Simulation summary

Sn4Hf5 (P63/mcm), after r2SCAN structural relaxation / r²SCAN with spin–orbit coupling + Boltzmann transport with a constant mean free path (remark: not checked against measurements) / orbital magnetoresistance with the field perpendicular to the current (three-axis average, field × mean free path = 100 T nm): 4.6 % / orbital magnetoresistance with the field perpendicular to the current (three-axis average, field × mean free path = 1000 T nm): 91 % / orbital magnetoresistance with field parallel to current (average of three axes, B times mean free path = 100 T nm): 1.6 % / orbital magnetoresistance with field parallel to current (average of three axes, B times mean free path = 1000 T nm): 22 %